Computed values

MnBa2As2O8 (P-1) by hybrid DFT (HSE06) -> calculated largest energy gap near the Fermi level 3.626 eV, calculated E_LUMO − E_HOMO 3.626 eV, largest single-site spin moment (m_max) 4.357 Bohr magnetons
Rh3Pu (Pm-3m), (111) surface plane, 9.1 Å thick film by HSE03 -> work function 3.90 eV
In4AgNi (P4/mmm), neutral Ni vacancy (V_Ni), 24 atoms per supercell by DFT (r2SCAN) -> N(E) within ~0.4 eV of EF 0.399 states/eV per atom
AlCuPt (P-3m1), neutral Cu vacancy (V_Cu) (site 2 of 2), 36 atoms per supercell by r²SCAN+D3(BJ)-ATM -> N(E) within ~0.4 eV of EF 0.320 states/eV per atom
Ni2SrSb2 (P4/nmm), neutral Sr vacancy (V_Sr), 30 atoms per supercell by r²SCAN+rVV10 -> N(E) within ~0.4 eV of EF 0.594 states/eV per atom
LiAgGa2Se4 (I-4), I substituting for Se, 1 in 20 by MACE-MPA-0 (machine-learned potential) -> ΔE_sub 0.39 eV
TiNb3Hf3C7 (Cm), neutral Hf vacancy (V_Hf) (site 3 of 3), 42-atom supercell, referenced to the pure elements by MACE-MPA-0 (machine-learned potential) -> formation enthalpy 7.04 eV
Pd4Ag3, (101) film, about 8 Å thick ({771} on the underlying cubic axes), with Au for the outermost Ag by optPBE-vdW -> work function 5.06 eV
Zn2CdMg2Se5 (I-4m2), (100) surface plane, 6.2 Å thick film by HISS -> valence band maximum below the vacuum level 6.46 eV
Mo3NbSe8 (P-6m2), P on the Se site (P_Se) (site 2 of 4), 1 of 24 replaced by r²SCAN+D3(BJ) -> N(E) within ~0.4 eV of EF 0.309 states/eV per atom
Ga2In3P4Sb (P1) by PBE0 -> calculated largest energy gap near the Fermi level 1.863 eV, calculated E_LUMO − E_HOMO 1.863 eV
AuRbCsP (Amm2), Ge on the P site (Ge_P) (6-fold site), 1 of 8 replaced by DD-RSH-CAM -> calculated largest energy gap near the Fermi level 1.345 eV, calculated E_LUMO − E_HOMO 1.345 eV, total spin magnetic moment of the cell 1 Bohr magnetons, largest single-site spin moment (m_max) 0.263 Bohr magnetons
MgSr2S3 (P-3m1), neutral Cu interstitial (Cu_i), 24 atoms per supercell by DD-RSH-CAM (remark: doubtful) -> total spin magnetic moment of the cell 0.500 Bohr magnetons, largest single-site spin moment (m_max) 0.017 Bohr magnetons
SnSrS2F (P4/nmm), (100) surface plane, 3.9 Å thick film by DFT (r2SCAN) -> work function 5.05 eV
Sc2ZrCo3 (P4/mmm), (101) surface, 11.8 Å film by DFT (PBEsol) -> N(E) within ~0.2 eV of EF 0.739 states/eV per atom, spin polarisation near the Fermi level 5.73 %, largest single-site spin moment (m_max) 0.585 Bohr magnetons
Cu2RuTi3 (P4/mmm), neutral Ru vacancy (V_Ru), 24 atoms per supercell by hybrid DFT (HSE06) -> N(E) within ~0.4 eV of EF 0.556 states/eV per atom, spin polarisation near the Fermi level -4.94 %, largest single-site spin moment (m_max) 1.005 Bohr magnetons
Sc6RuTe2 (P-62m) by LDA (VWN) -> N(E) within ~0.4 eV of EF 1.020 states/eV per atom
HgTlCl, (100) film, about 9 Å thick (on the ordered crystal's own axes), with I for the outermost Cl by hybrid DFT (HSE06) -> electron affinity χ 3.90 eV
InPd7 (Fm-3m), Pb on the In site (Pb_In), 1 of 4 replaced by r²SCAN+SOC -> ΔE_sub 0.83 eV
VNb7 (I4/mmm), neutral Nb vacancy (Vac_Nb) (next to 12 Nb and 2 V), V-rich case, periodic cell with 32 atoms by vdW-DF2 (remark: doubtful: it includes the strain energy of another functional's geometry) -> formation enthalpy 1.96 eV
SnCdAg2S2Se2 (P1) by DFT (r2SCAN) (remark: doubtful: the gap is so narrow that the bands may be inverted) -> effective mass of electrons 0.07 mₑ
Cu2Cr2SbS6 (C2/m) by DFT (r2SCAN) -> direction-averaged hole mass mh (harmonic mean) 0.876 mₑ, GH 16.69 GPa, Young's modulus E in the Hill approximation 45.86 GPa, largest single-site spin moment (m_max) 2.763 Bohr magnetons, Poisson's ratio from the Hill-averaged bulk and shear moduli 0.374, longitudinal sound velocity vl (polycrystalline) 4.647 km s⁻¹
Co5Ag2Cu (P3m1) by TM (remark: doubtful: it includes the strain energy of another functional's geometry) -> heat of formation 0.25 eV per atom
ZnSnS2, Cu on the Zn site (Cu_Zn) in a sheet, 1 of 8 replaced by hybrid DFT (HSE06) -> calculated largest energy gap near the Fermi level 1.618 eV, calculated E_LUMO − E_HOMO 0.792 eV, total spin magnetic moment of the cell 1 Bohr magnetons, largest single-site spin moment (m_max) 0.326 Bohr magnetons
BaSr2S3 (Immm), O substituting for S (site 1 of 2), 1 in 15 by DD-PBE0+SOC -> calculated largest energy gap near the Fermi level 3.812 eV, calculated E_LUMO − E_HOMO 3.812 eV
AlCo2Si2 (P-3m1) by r²SCAN+SOC -> N(E) within ~0.4 eV of EF 0.323 states/eV per atom
Sn2Mg5 (C2/c), neutral Sn vacancy (V_Sn), 28 atoms per supercell by DFT (r2SCAN) -> mean outward displacement of first-shell atoms from the defect site -0.167 Å, maximum displacement of a host atom from its unrelaxed position 0.502 Å
ReMoS3Te (Pm) by HISS -> calculated band gap 0.00 eV
Al3Fe4Si (P4/mmm), Ge on the Al site (Ge_Al) (14-fold site), 1 of 12 replaced by optB86b-vdW (remark: doubtful: it includes the strain energy of another functional's geometry) -> ΔE_sub 0.35 eV
chalcopyrite AlGaAs2, (110) surface plane, 6.0 Å thick film by DFT (LDA) -> electron affinity χ 4.98 eV
Cu2RbCsF6 (I422) by DFT (PBEsol) -> S-wave velocity of the polycrystalline material 1.920 km s⁻¹, Debye temperature ΘD from the average sound velocity 256.6 K
Co2RhNb2 (P4/mbm) by AM05 -> N(E) within ~0.4 eV of EF 0.925 states/eV per atom